Within r2SCAN, Y7Sc [Fm-3m, no. 225] is found to have an atomic volume of 32.8 Å3/atom.